Calculations on Al at the B position (site 1 of 2) in Ta2CrB6 (space group P6/mmm) (substituted fraction x = 1/24) with PBEsol+DMFT yield a largest local d moment surviving at long times in the paramagnet of 1.538 μB and a largest instantaneous d-shell moment m_inst of 2.393 μB.
With PBEsol+DMFT, we obtain for a neutral Mn vacancy in MnNi2Al4 (space group R-3m) (cell size N_atoms = 28) a largest local d moment surviving at long times in the paramagnet of 2.196 μB and a largest instantaneous d-shell moment m_inst of 2.713 μB.
Calculations on Mn8Co4SiGe3 (space group P-43m) with PBEsol+DMFT yield a largest local d moment surviving at long times in the paramagnet of 3.390 μB and a largest instantaneous d-shell moment m_inst of 3.578 μB.
Calculations on AlFeNi2C (space group P4/mmm) with PBEsol+DMFT yield a largest local d moment surviving at long times in the paramagnet of 0.721 μB, a largest instantaneous d-shell moment m_inst of 1.822 μB and a quasiparticle mass enhancement of 1.944.
Calculations on CdI2-type VBr2 (space group P-3m1) with PBEsol+DMFT (remark: not the ground state) yield a largest local d moment surviving at long times in the paramagnet of 2.993 μB and a largest instantaneous d-shell moment m_inst of 3.076 μB.
With PBEsol+DMFT, we obtain for a (100) slab of CrP2 (approximately 7 Å thick, with W on the outermost Cr sites) a largest local d moment surviving at long times in the paramagnet of 0.214 μB, a largest instantaneous d-shell moment m_inst of 1.844 μB and a quasiparticle mass enhancement of 1.095.
With PBEsol+DMFT, we obtain for MgCo6AsP3 (space group P-6m2) a largest local d moment surviving at long times in the paramagnet of 0.188 μB and a largest instantaneous d-shell moment m_inst of 1.380 μB.
Calculations on Hf3NiGe2 (100) (space group Pnma) (10.6 Å thin film) with PBEsol+DMFT yield a largest local d moment surviving at long times in the paramagnet of 0.054 μB, a largest instantaneous d-shell moment m_inst of 1.036 μB and a quasiparticle mass enhancement of 1.044.
Calculations on IrCo4 (101) (space group I4/mmm) (7.6 Å thin film) with PBEsol+DMFT yield a largest local d moment surviving at long times in the paramagnet of 1.369 μB, a largest instantaneous d-shell moment m_inst of 1.805 μB and a quasiparticle mass enhancement of 2.623.
Calculations on Mn12Co4Al15Ge (space group I4mm) with PBEsol+DMFT yield a largest local d moment surviving at long times in the paramagnet of 2.613 μB and a largest instantaneous d-shell moment m_inst of 3.005 μB.
Calculations on a neutral Se vacancy (next to 2 Mo and 1 Re) in TaMo2ReSe8 (space group Pmm2) (cell size N_atoms = 24) with PBEsol+DMFT yield a largest local d moment surviving at long times in the paramagnet of 0.274 μB and a largest instantaneous d-shell moment m_inst of 1.825 μB.
Calculations on Mn3CoP4 (space group Pm) with PBEsol+DMFT yield a largest local d moment surviving at long times in the paramagnet of 0.507 μB, a largest instantaneous d-shell moment m_inst of 1.908 μB and a quasiparticle mass enhancement of 1.462.
Calculations on a neutral Sn vacancy in Pd3Sn2S2 (space group I213) (cell size N_atoms = 28) with PBEsol+DMFT yield a largest local d moment surviving at long times in the paramagnet of 0.026 μB and a largest instantaneous d-shell moment m_inst of 0.780 μB.
Calculations on KVF2Cl2 (space group P4/mmm) with PBEsol+DMFT yield a largest local d moment surviving at long times in the paramagnet of 1.981 μB and a largest instantaneous d-shell moment m_inst of 2.133 μB.
Calculations on a neutral native In interstitial in NiIn2SnO6 (space group R3) (cell size N_atoms = 40) with PBEsol+DMFT yield a largest local d moment surviving at long times in the paramagnet of 1.907 μB and a largest instantaneous d-shell moment m_inst of 1.941 μB.
Calculations on Te at the Cr position in C40 CrSi2 (space group P6222) (16.7% Te doping) with PBEsol+DMFT yield a largest local d moment surviving at long times in the paramagnet of 0.230 μB and a largest instantaneous d-shell moment m_inst of 1.891 μB.
With PBEsol+DMFT, we obtain for VNbW2O10 (space group P4mm) a largest local d moment surviving at long times in the paramagnet of 0.819 μB and a largest instantaneous d-shell moment m_inst of 1.575 μB.
With PBEsol+DMFT, we obtain for a (001) slab of NiFe2Se4 (roughly 10 angstroms thick) a largest local d moment surviving at long times in the paramagnet of 1.961 μB, a largest instantaneous d-shell moment m_inst of 2.437 μB and a quasiparticle mass enhancement of 2.862.
Calculations on NaMoF6 (001) (space group Fm-3m) (8.4 Å thin film) with PBEsol+DMFT yield a largest local d moment surviving at long times in the paramagnet of 0.914 μB and a largest instantaneous d-shell moment m_inst of 1.489 μB.
Calculations on Ag at the Ni position in D019 Ni3In (8.33% Ag doping) with PBEsol+DMFT yield a largest local d moment surviving at long times in the paramagnet of 0.187 μB and a largest instantaneous d-shell moment m_inst of 1.008 μB.
With PBEsol+DMFT, we obtain for a neutral Se vacancy (next to 2 Cr and 1 Sn) in Sn2Cr3Se8 (space group C2/m) (26-atom cell) a largest local d moment surviving at long times in the paramagnet of 3.660 μB and a largest instantaneous d-shell moment m_inst of 3.833 μB.
With PBEsol+DMFT, we obtain for FeRh2Co (space group I-4m2) a largest local d moment surviving at long times in the paramagnet of 2.077 μB and a largest instantaneous d-shell moment m_inst of 2.548 μB.
With PBEsol+DMFT, we obtain for Mn at the Fe position in beta-FeB4O7 (substituted fraction x = 1/4) a largest local d moment surviving at long times in the paramagnet of 4.858 μB and a largest instantaneous d-shell moment m_inst of 4.872 μB.
With PBEsol+DMFT, we obtain for LaTiSi (space group P4/nmm) a largest local d moment surviving at long times in the paramagnet of 0.321 μB, a largest instantaneous d-shell moment m_inst of 1.648 μB and a quasiparticle mass enhancement of 1.192.
Calculations on BaCuNiF6 (space group C2) with PBEsol+DMFT yield a largest local d moment surviving at long times in the paramagnet of 1.923 μB and a largest instantaneous d-shell moment m_inst of 1.942 μB.
With PBEsol+DMFT, we obtain for Mo at the Mn position (14-fold site) in LaMn12 (space group I4/mmm) (8.33% Mo doping) a largest local d moment surviving at long times in the paramagnet of 2.964 μB and a largest instantaneous d-shell moment m_inst of 3.304 μB.
Calculations on Bi at the Te position in MnZn3Te4 (space group P-42m) (substituted fraction x = 1/16) with PBEsol+DMFT yield a largest local d moment surviving at long times in the paramagnet of 4.766 μB and a largest instantaneous d-shell moment m_inst of 4.792 μB.
With PBEsol+DMFT, we obtain for a neutral Pt vacancy in Zr2VPt (space group P4/mmm) (cell size N_atoms = 32) a largest local d moment surviving at long times in the paramagnet of 1.527 μB and a largest instantaneous d-shell moment m_inst of 2.346 μB.
Calculations on SrRh3Zn2 (space group P6/mmm) with PBEsol+DMFT yield a largest local d moment surviving at long times in the paramagnet of 0.147 μB, a largest instantaneous d-shell moment m_inst of 1.106 μB and a quasiparticle mass enhancement of 1.281.
Calculations on Ti6O (010) (space group Cmmm) (4.1 Å thin film) with PBEsol+DMFT yield a largest local d moment surviving at long times in the paramagnet of 0.466 μB, a largest instantaneous d-shell moment m_inst of 1.712 μB and a quasiparticle mass enhancement of 1.434.
With PBEsol+DMFT, we obtain for I at the S position in braggite PdPt3S4 (substituted fraction x = 1/16) a largest local d moment surviving at long times in the paramagnet of 0.055 μB and a largest instantaneous d-shell moment m_inst of 0.823 μB.
With PBEsol+DMFT, we obtain for a (010) slab of Ti4In (~8 Å thick ({001} of the parent tetragonal lattice), outermost In replaced by Tl) a largest local d moment surviving at long times in the paramagnet of 0.603 μB, a largest instantaneous d-shell moment m_inst of 1.799 μB and a quasiparticle mass enhancement of 1.357.